Task: estimate the HSE06 on r²SCAN geometries result for an O atom (bonded to 3 Ga; 2.70 Å from the defect) at an O vacancy (charge +2; the missing O was bonded to 2 In and 1 Zn; nearest metals In at 2.2 Å, Ga at 2.4 Å, Zn at 2.7 Å, Ga at 3.0 Å and In at 3.0 Å) in amorphous InGaZnO4 (remark: such values missed their lab check; a learned potential made the glass).
Answer: quadrupole coupling C_Q of ¹⁷O 5.34 MHz

Q: What does HSE06 on r²SCAN geometries give for an O atom (bonded to 1 Ga and 3 Zn; 3.00 Å from the defect) at an O vacancy holding two H (charge 0; as two H on metals; the missing O was bonded to 1 Ga and 2 Zn; nearest metals Zn at 1.8 Å, Zn at 1.9 Å, Ga at 2.4 Å, Zn at 3.3 Å and Ga at 3.3 Å) in In-Ga-Zn oxide (amorphous, 1:1:4 metal atomic ratio) (remark: such values missed their lab check; a learned potential made the glass)?
A: The quadrupole coupling C_Q of ¹⁷O is 2.37 MHz.

Q: What does LAK on r²SCAN geometries give for an O atom (bonded to 1 In and 2 Ga at 1.84 to 2.15 Å) in amorphous In-Ga-Zn oxide (In:Ga:Zn = 1:3:2) (defect-free, quenched sample 3) (remark: such values missed their lab check; a learned potential made the glass)?
A: The quadrupole coupling C_Q of ¹⁷O is 4.98 MHz.

Q: What does r²SCAN give for an O atom (bonded to 4 Zn; 3.05 Å from the defect) at an O vacancy holding one H (charge +1; as H on metal; the missing O was bonded to 1 In, 1 Ga and 2 Zn; nearest metals Ga at 1.9 Å, Zn at 2.0 Å, Zn at 2.4 Å, In at 2.8 Å and Zn at 3.6 Å) in In-Ga-Zn oxide (amorphous, 1:3:6 metal atomic ratio) (remark: such values missed their lab check; a learned potential made the glass)?
A: The quadrupole coupling C_Q of ¹⁷O is -0.68 MHz and the field-gradient asymmetry η is 0.83.